Computed values

With mBJ, we obtain for Ca2OsBiO6 in R-3, #148 (biaxially strained by -3% in the (0001) plane) a magnetic moment per atom of 0.3 μB/atom.
Calculations on Ca2TiO4 in P4122, #91 (+1.5% uniaxial strain parallel to [001]) with DD-RSH-CAM yield a calculated Eg of 6.5 eV.
Calculations on Ni5Co2Ag4 in Cm, #8 with DFT (PBEsol) yield an atomic volume of 13 A^3/atom.
Calculations on Nb4Fe5Ge in P4/mmm with MACE-MPA-0 (machine-learned potential) yield a compression modulus of 180 GPa.
With r2SCAN+D4, we obtain for C4H6O2 in P21/c, #14 (at 3 GPa) (remark: doubtful) an effective mass of electrons of 7.95 m₀.
Calculations on LaAuS2 in Pnnm, #58 with MACE-MPA-0 (machine-learned potential) (remark: without LO-TO splitting) yield an ω_max(Γ) of 329 1/cm.
With DFT (PBEsol), we obtain for Ca2Co2CuO5 in Amm2, #38 a magnetic moment per atom of 0.3 μB/atom.
Calculations on Cs2CuBrCl6 in I4/mmm, #139 (+4.5% [001]/[100] shear strain) with r2SCAN meta-GGA yield a calculated lowest direct bandgap of 0.771 eV.
With HSE06@PBE, we obtain for HBr phase III a calculated Eg of 5.9 eV.
With PET-MAD-S 1.6 (machine-learned potential), we obtain for Mg3Y3RhAgCu in P-6, #174 (remark: without LO-TO splitting) an ω_max(Γ) of 251 1/cm.
Calculations on CsKCu2C4 in P4/mmm, #123 ((001)-plane biaxial strain: +1.5%, cell clamped out of plane) with HSE06 hybrid DFT yield a calculated Eg of 3.1 eV.
Calculations on Sr2ZrSnO6 in C2/m (on the lattice of Sr2ZrTiO6) with HSE06 hybrid DFT yield a calculated Eg of 6.3 eV.
Calculations on PtCuAl2 in Imm2 with MACE-MPA-0 (machine-learned potential) yield a shear modulus (VRH average) of 52.05 GPa, an E_VRH of 139.1 GPa, a VRH Poisson's ratio of 0.336, a longitudinal sound velocity vl (polycrystalline) of 4.808 km s⁻¹, an isotropic aggregate VS of 2.391 km s⁻¹ and a θD from elastic constants of 329.5 K.
With HSE06+BSE, we obtain for PbTl2MoWO8 in R3m an Eb (lowest direct exciton) of 0.839 eV, a first bright exciton energy EX of 3.856 eV and a refractive index at 589 nm including excitonic effects of 2.305.
With optB88-vdW, we obtain for GaAl3N3Sb in Cm, #8 (remark: doubtful: it includes the strain energy of another functional's geometry) a formation energy of -0.8 eV atom⁻¹.
Calculations on Sr2Ca2Sb2Se in I4/mmm, #139 with SevenNet-0 (machine-learned potential) yield a formation energy of -1.2 eV atom⁻¹.